DFT results

According to r2SCAN+rVV10, a single Al adatom on bare Si(100), with buckled dimers (p(2×2)) has a shortest distance to an Si atom at the transition state of the lowest-barrier hop of 2.48 Å, a saddle-point height over the outermost atom of the clean surface, lowest-energy hopping path of 1.87 Å, a Bader charge at the transition state of the lowest-barrier hop of 0.94 e and a magnitude of the adatom's Hirshfeld magnetic moment (spin only) at the easiest hop's transition state of 0.40 μB.

According to HISS, nitrogen incorporated in place of oxygen in a low-density amorphous InGaZnO₄ network (mass density 4.75 g/cm³) (O site, original bond lengths 1.83 Å (Ga), 2.10 Å (In), 2.21 Å (In)) (remark: a learned potential made the glass; not checked against measurements, and a related check on crystals missed; a single hole may be bound too weakly; one site in one model) has a (0/+) charge transition level below the CBM of 2.40 eV, a (−/0) charge transition level below the CBM of 0.73 eV, a (0/+) charge transition level above the VBM of 1.05 eV and a (−/0) charge transition level above the VBM of 2.72 eV.

According to r2SCAN+rVV10, the band of the antisymmetric Hf-O stretch of O bonded to C and Hf (one mode per cell) at the reacting site after the step O-H* + Hf(OMe)4 → O-Hf(OMe)3* + MeOH on α-cristobalite SiO2(101) with 4.9 single silanols per nm² (1.6 nm² cell) (remark: such values missed their lab check in r2SCAN+rVV10; the product may have lower forms; less sure, as it couples to atoms that were held) has a ν̃_harm of 467 cm-1 and an ω_harm (D in place of H) of 447 cm-1.

According to r2SCAN+rVV10//rev-vdW-DF2, the reaction Ru(acac)2* → Ru(acac)* + acac* on Ru(10-11) (acac: acetylacetonate) (remark: this method puts whole depositions too far uphill; close to its periodic image, so may depend on the cell's size) has an energy change of the surface reaction, each species adsorbed on its own of -0.68 eV.

At the r2SCAN+rVV10 level, a free-standing (100) film of 6 cation layers cut from polar orthorhombic (Pca21) HfO2 (polar axis c, with 2 × (O added as a peroxide) on each face per 25 Å² cell) (remark: not checked against measurements; rough) shows an E(triplet) − E(singlet) of 3.4 eV.